Computed values

## CuAl5Se8 [P-42m], at 600 K
r2SCAN results
50% thermal conductivity accumulation frequency: 36 1/cm
90% thermal conductivity accumulation frequency: 100 1/cm

## SnKPS4 [P21/c], temperature: 300 K
r2SCAN results
phonon thermal conductivity in the a direction inside one 100 nm grain: 0.40 W m-1 K-1
b-axis lattice thermal conductivity of a single 100 nm grain: 0.46 W m-1 K-1
grain-interior phonon thermal conductivity parallel to c at 100 nm grain size: 0.31 W m-1 K-1